DFT results

1. intermetallic EuThIr₄ (F-43m, #216): r2SCAN B_0 203 GPa
2. FeAu3Zn2 (P-3m1): PBE theoretical density 13.53 g/cm3, ΔE vs. competing phases 84 meV atom⁻¹, cohesive energy E_c 2.79 eV/atom, N(E_F) 0.44 per eV per atom